{"compound": "gamma-MnS", "system": "FM configuration", "method": "BLYP", "net magnetic moment [μB per atom]": 2.48}
{"compound": "MoSi2-type Zr2Pd", "space_group": "I4/mmm", "method": "DFT (LDA)", "density of states within about 0.2 eV of the Fermi level [states/eV per atom]": 0.726, "mean Fermi velocity [10⁵ m/s]": 4.047}
{"compound": "K₅CoSeO₂", "space_group": "P4/mmm", "method": "DFT-PBEsol", "net magnetic moment [μB per atom]": 0.22}
{"compound": "ZrO₂", "space_group": "I4₁/amd", "system": "at the lattice parameters of PbO₂", "method": "DFT (LDA)", "theoretical band gap [eV]": 3.47, "measured": "unstrained ZrO2 (phase not stated): band gap = 5.68 eV"}
{"compound": "As₂Sb₂S₃Te₃", "space_group": "P2/m", "method": "rev-vdW-DF2", "volume [Å³ per atom]": 26.1}
{"compound": "Bi₂YInO₆", "space_group": "Pc", "system": "under biaxial strain of +2.4% in the (001) plane", "method": "DFT (r2SCAN)", "energy relative to the unstrained cell [meV/atom]": 9.397, "mean in-plane stress, positive in tension [GPa]": 4.404}
{"compound": "Nb₂Mo₅", "space_group": "I4/mmm", "system": "uniaxial strain ∥ [110]: +1.6%", "method": "DFT (r2SCAN)", "lattice constant a [Å]": 3.199, "lattice constant c [Å]": 22.34, "density [g/cm³]": 9.669, "mean distance to the nearest neighbour [Å]": 2.728, "shortest distance from Nb to its first shell of neighbours [Å]": 2.758, "longest distance from Nb to its first shell of neighbours [Å]": 2.823}
{"compound": "MgCd4Te5", "space_group": "R3m", "method": "DFT-PBEsol", "hole mass (harmonic mean over directions) [m_e]": 0.193}
{"compound": "CdHg₃Zn₃Te₇", "space_group": "R3m", "system": "under biaxial strain of +1.2% in the (0001) plane", "method": "DFT (r2SCAN)", "volume [Å³ per atom]": 33.0}
{"compound": "Y₂Hf₃TiRh₆", "space_group": "I4mm", "method": "DFT (r2SCAN)", "density of states within about 0.4 eV of the Fermi level [states/eV per atom]": 0.686}
{"compound": "Ti₂TaNbCu₂Al₁₀", "space_group": "I4/mmm", "method": "DFT (r2SCAN)", "elastic constant C33 [GPa]": 202.0, "elastic constant C44 [GPa]": 82.02, "Poisson's ratio (Hill average)": 0.238, "longitudinal speed of sound in a polycrystal [km/s]": 6.597, "transverse speed of sound in a polycrystal [km/s]": 3.868, "elastic Debye temperature [K]": 512.4}
{"compound": "ScTeCl", "space_group": "Pmmn", "method": "PET-OMAD-S+D3(BJ) (machine-learned potential)", "volume [Å³ per atom]": 26.1}
{"compound": "C₁₀H₁₂N₂", "space_group": "P2₁/c", "system": "P = 0.5 GPa", "method": "GW (G0W0@r²SCAN)", "theoretical band gap [eV]": 6.40}
{"compound": "Sr4In6O12S", "space_group": "I-43m", "method": "SevenNet-l3i5 (machine-learned potential)", "shear modulus (Hill average) [GPa]": 13.05, "Young's modulus (Hill average) [GPa]": 36.27, "elastic constant C11 [GPa]": 67.33, "elastic constant C12 [GPa]": 48.55, "elastic constant C44 [GPa]": 16.27, "Poisson's ratio (Hill average)": 0.390}
{"compound": "C₈H₂₈F₆N₂O₄V₂", "space_group": "P-1", "system": "P = 2 GPa", "method": "HSE06+D3(BJ)", "net magnetic moment [μB per atom]": 0.04}
{"compound": "Ga₂Te₃", "system": "two-dimensional (2D) nanosheet", "method": "PBEsol+D3", "electron affinity [eV]": 4.48}
{"compound": "Hf2S", "space_group": "P63/mmc", "method": "DFT (r2SCAN)", "remark": "doubtful", "density of states within about 0.2 eV of the Fermi level [states/eV per atom]": 0.423}
{"compound": "Cu4ScInAl2S4Se4", "space_group": "C2", "system": "-1% biaxial strain in the (100) plane", "method": "hybrid DFT (HSE06)", "theoretical band gap [eV]": 2.09}
{"compound": "inverse Heusler Ti2FeGa", "space_group": "F-43m", "system": "+2.4% uniaxial strain along [111]", "method": "DFT-PBEsol", "density of states within about 0.2 eV of the Fermi level [states/eV per atom]": 1.633, "mean Fermi velocity [10⁵ m/s]": 1.487, "energy relative to the unstrained cell [meV/atom]": 3.087, "uniaxial stress, positive in tension [GPa]": 3.130}
{"compound": "CaZnGe", "space_group": "P63/mmc", "method": "WC", "volume [Å³ per atom]": 21.1}
{"compound": "Pu₄LuCo₃", "space_group": "I4/mcm", "method": "DFT-PBEsol", "remark": "doubtful", "formation energy [eV per atom]": -0.14}
{"compound": "Cd2STe", "space_group": "R3m", "system": "R3m order with 38% unlike pairs", "method": "DFT-PBEsol", "energy relative to the R3m order with 25% unlike pairs [meV/atom]": 0.814}
{"compound": "Ba₂Nb₅O₉", "space_group": "P4/mmm", "system": "under biaxial strain of +2% in the (001) plane", "method": "PBEsol+DMFT", "largest lasting moment of a d shell in the paramagnet [μB]": 0.175, "largest instantaneous moment of a d shell [μB]": 1.555, "mass enhancement of the quasiparticles": 1.176}
{"compound": "HgZn3S2Se2", "space_group": "R3m", "system": "-1% biaxial strain in the (0001) plane", "method": "DFT (r2SCAN)", "energy relative to the unstrained cell [meV/atom]": 1.827, "mean in-plane stress, positive in tension [GPa]": -1.229}
{"compound": "Al7As4Sb3", "space_group": "R3", "system": "+2.4% uniaxial strain along [0001], other dimensions held", "method": "LAK", "mean electron effective mass [electron masses]": 0.36}
{"compound": "CBrN", "space_group": "R3m", "method": "PBEsol+D3", "mean electron effective mass [electron masses]": 1.10}
{"compound": "ZrTaS₂Te₂", "space_group": "P3m1", "method": "vdW-DF2", "formation energy [eV per atom]": -0.96}
{"compound": "Pd₅PbP", "space_group": "P4/mmm", "method": "PET-OMAD-S (machine-learned potential)", "elastic constant C44 [GPa]": 40.13, "Poisson's ratio (Hill average)": 0.366, "longitudinal speed of sound in a polycrystal [km/s]": 4.347, "transverse speed of sound in a polycrystal [km/s]": 1.997, "elastic Debye temperature [K]": 267.4}
{"compound": "Ca2MgWO6", "space_group": "P21/c", "method": "TPSS", "theoretical band gap [eV]": 3.47}
{"compound": "PuGa₂", "space_group": "P6/mmm", "method": "MACE-MPA-0 (machine-learned potential)", "volume [Å³ per atom]": 20.4}
{"compound": "3C-SiC", "space_group": "F-43m", "system": "under biaxial strain of +1% in the (111) plane", "method": "DFT-PBEsol", "lattice constant a [Å]": 4.382, "density [g/cm³]": 3.165, "mean distance to the nearest neighbour [Å]": 1.888, "shortest distance from C to its first shell of neighbours [Å]": 1.888, "longest distance from C to its first shell of neighbours [Å]": 1.901, "strain normal to the (111) plane [%]": -0.213, "measured": "unstrained SiC (3C, F-43m): a = 4.359 Å (300 K); unstrained SiC (β, F-43m): density = 3.2 g/cm³ (powder)"}
{"compound": "Ta₁₁Mn", "space_group": "Cmmm", "method": "MACE-MPA-0 (machine-learned potential)", "shear modulus (Hill average) [GPa]": 52.97, "Young's modulus (Hill average) [GPa]": 146.9, "Poisson's ratio (Hill average)": 0.387, "longitudinal speed of sound in a polycrystal [km/s]": 4.219, "transverse speed of sound in a polycrystal [km/s]": 1.815, "elastic Debye temperature [K]": 234.7}